Within r²SCAN, Cu5WPS8 [P-4m2] is found to have a formation energy from the elements of -0.45 eV/atom.
Pb2RhF7 [P2_1/c] was studied in r²SCAN, where its formation energy from the elements equals -2.30 eV/atom.